Crystal, Space group, System, Theory, Remark, Result
BaCoZnAl, R3m, +3% biaxial strain in the (11-20) plane, DFT-r2SCAN, doubtful, energy relative to the unstrained cell 13.30 meV/atom
HfSn3S7Se, R3m, -0.8% biaxial strain in the (0001) plane, MACE-MPA-0 (machine-learned potential), -, "energy relative to the unstrained cell 0.879 meV/atom; mean in-plane stress, positive in tension -0.725 GPa"
inverse spinel magnesium orthotitanate, Imma, -3% (010) biaxial strain, rigid-ion Morse (force field), -, "energy relative to the unstrained cell 18.73 meV/atom; mean in-plane stress, positive in tension -9.350 GPa"
RhCo3, P-6m2, uniaxial strain ε = +0.5% along [0001], CHGNet 0.3.0 (machine-learned potential), -, "energy relative to the unstrained cell 0.219 meV/atom; uniaxial stress, positive in tension 1.234 GPa"
monoclinic fergusonite lutetium niobate, -, uniaxial strain ε = +1% along [010], MACE-MPA-0+D3(BJ) (machine-learned potential), -, "energy relative to the unstrained cell 0.720 meV/atom; uniaxial stress, positive in tension 1.907 GPa"
FePtPdNi, Pmm2, -2.4% (100) biaxial strain, EAM (force field), -, "energy relative to the unstrained cell 8.553 meV/atom; mean in-plane stress, positive in tension -4.680 GPa"
UAu2, Cmmm, +2% (001) biaxial strain, DFT-PBEsol, doubtful, energy relative to the unstrained cell 14.17 meV/atom
LiAcFeH6, P3m1, uniaxial strain ε = -0.5% along [0001], DFT-PBEsol, -, "energy relative to the unstrained cell 0.092 meV/atom; uniaxial stress, positive in tension -0.448 GPa"